tetragonal RbI2F (P4/mmm)
functional: HSE06
calculated minimum direct band gap: 1.93 eV
calculated band gap with SOC: 1.59 eV